DFT results

When ZrSe2 (space group P21/m) is calculated with r2SCAN, the DOS effective mass md* of the conduction band is 0.73 m_0, the effective density of states at the conduction band edge at 300 K is 1.6e+19 cm⁻³, the energy separation between the two lowest conduction bands is 0.35 eV, the effective mass of holes is 0.47 m_0, the hole density-of-states effective mass is 0.93 m_0 and the valence band effective density of states Nv at 300 K is 2.2e+19 cm⁻³.
When Ag5SiTe6 (space group C2/m) is calculated with r2SCAN+rVV10, the CIELAB lightness is 66, the a* (CIELAB colour) is 8, the CIELAB yellow-blue coordinate b* is 1 and the C* is 8.
We ran r2SCAN on Pd5Pt6Bi (space group Immm) and found that its average atomic basin volume of palladium from Bader analysis is 14.4 Å3, its average atomic basin volume of platinum from Bader analysis is 16.9 Å3 and its average atomic basin volume of bismuth from Bader analysis is 16.4 Å3.
We ran r2SCAN on Sc2Mg2IrIn6 (space group P4/mmm) (remark: metallic, and in good metals electrons carry most of the heat) and found that its bulk-to-shear modulus ratio is 1.72, its vl is 4.30 km/s, its transverse sound velocity is 2.46 km/s, its average acoustic velocity is 2.73 km/s, its Debye temperature θD is 292 K and its theoretical minimum κL is 0.66 W/(m·K).
We ran r2SCAN on VFe3Si2 (space group P-3m1) and found that its rigidity modulus is 143 GPa, its E-modulus is 357 GPa, its Poisson's ratio is 0.25, its crystal density is 7.07 g/cm3, its bulk modulus is 239 GPa and its universal anisotropy index A^U is 0.03.
We ran r2SCAN on Sc2Pd9In (space group P4/mmm) and found that its Drude plasma frequency is 3.85 eV, its vF,rms is 3.86 ×10⁵ m/s, its figure of merit ρ0λ is 15.1 ×10⁻¹⁶ Ω m², its minimum plasma energy ħω_p is 2.74 eV, its maximum plasma frequency is 4.30 eV and its ρλ along the most favorable axis is 12.7 ×10⁻¹⁶ Ω m².
We ran r2SCAN on NiInS2 (space group Cc) and found that its Drude plasma frequency is 0.70 eV, its vF,rms is 1.43 ×10⁵ m/s, its figure of merit ρ0λ is 165 ×10⁻¹⁶ Ω m², its minimum plasma energy ħω_p is 0.58 eV, its maximum plasma frequency is 0.81 eV and its ρλ along the most favorable axis is 131 ×10⁻¹⁶ Ω m².
We ran r2SCAN on La6Pt13In4 (space group Im-3m) and found that its occupation n_5d per La atom is 2.1, its DOS-weighted average of E − EF over occupied La 5d states is -3.21 eV, its occupation n_4f per La atom is 0.2, its DOS-weighted average of E − EF over occupied La 4f states is -2.86 eV, its occupation n_5d per Pt atom is 9.0 and its DOS-weighted average of E − EF over occupied Pt 5d states is -3.50 eV.
We ran r2SCAN+rVV10 on Rb6AuBr5 (space group C2/m) and found that its average atomic basin volume of rubidium from Bader analysis is 29.6 Å3, its average atomic basin volume of gold from Bader analysis is 52.7 Å3 and its average atomic basin volume of bromine from Bader analysis is 48.9 Å3.
When CrPd6Te (space group P4/mmm) is calculated with r2SCAN (remark: metallic, and in good metals electrons carry most of the heat), the bulk-to-shear modulus ratio is 3.64, the vl is 4.44 km/s, the transverse sound velocity is 1.99 km/s, the average acoustic velocity is 2.25 km/s, the Debye temperature θD is 267 K and the theoretical minimum κL is 0.75 W/(m·K).
When Zr3Pt3Zn2Al (space group Amm2) is calculated with r2SCAN, the interband ε2 at 0.5 eV is 68, the interband ε2 at 0.75 eV is 45, the interband ε2 at 1 eV is 23, the interband ε2 at 1.25 eV is 17, the interband ε2 at 1.5 eV is 21 and the interband ε2 at 2 eV is 28.
We ran r2SCAN+rVV10 shifted to the HSE06 gap on KLiNpCl6 (space group P-31c) and found that its threshold energy for direct absorption of 1 per micrometer is 3.71 eV, its theoretical offset of the absorption onset above the band gap is 0.02 eV, its threshold energy for direct absorption of 10 per micrometer is 4.92 eV, its direct absorption coefficient at 589 nm is 0.00 per μm and its ideal solar cell efficiency for a 0.5 μm thick absorber with direct absorption only is 0.4 %.
We ran r2SCAN on Sr2Ca3Pd2 (space group C2/m) and found that its Sr-site Vzz is 3.52 ×10²¹ V/m², its (Vxx − Vyy)/Vzz at the Sr site is 0.17, its Sr quadrupolar coupling magnitude is 26.0 MHz, its highest-frequency Sr NQR line is 4.32 MHz, its Pd-site Vzz is 4.12 ×10²¹ V/m² and its (Vxx − Vyy)/Vzz at the Pd site is 0.27.
We ran r2SCAN on Ta4SiP (space group P4/mcc) and found that its average net Bader charge per Ta atom is 0.73 e, its average net Bader charge per Si atom is -1.33 e and its average net Bader charge per P atom is -1.59 e.
We ran r2SCAN on NaPuSeS (space group R3m) and found that its Na-site Vzz is -0.062 ×10²¹ V/m², its (Vxx − Vyy)/Vzz at the Na site is 0.19, its Na quadrupolar coupling magnitude is 0.155 MHz, its highest-frequency Na NQR line is 0.078 MHz, its Se-site Vzz is -2.17 ×10²¹ V/m² and its (Vxx − Vyy)/Vzz at the Se site is 0.77.
We ran r2SCAN on ordered YAu2Ga0.5Al1.5 (space group P-4m2) and found that its Fermi-level DOS projected onto Y 4d orbitals (per eV per Y atom) is 0.82, its Fermi-level DOS projected onto Au 5d orbitals (per eV per Au atom) is 0.091, its Fermi-level DOS projected onto Ga 4s orbitals (per eV per Ga atom) is 0.023, its Fermi-level DOS projected onto Ga 4p orbitals (per eV per Ga atom) is 0.26 and its Fermi-level DOS projected onto Al 3p orbitals (per eV per Al atom) is 0.38.